Crystal & Space group & Method & Bulk modulus [GPa] & measured \\
\hline
trigonal PdNi2 & #164 & SevenNet-l3i5 (machine-learned potential) & 174 & - \\
MgZnO2 & Cmmm & GGA-PBE & 114 & - \\
KNa2AuO & P4/mmm & GGA-PBEsol & 29 & - \\
alpha-cristobalite silicon dioxide & - & r²SCAN & 15 & bulk modulus = 11.5 GPa (α-cristobalite (cristobalite I)) \\
tetragonal SiGe5N8 & #82 & MACE-MPA-0 (machine-learned potential) & 187 & - \\
orthorhombic ScAlGa & #74 & PET-OMAD-S (machine-learned potential) & 85 & - \\
thortveitite-type cadmium pyrovanadate & - & r²SCAN & 95 & - \\
orthorhombic strontium zinc oxysulfide & #63 & r2SCAN+D3(BJ) & 77 & - \\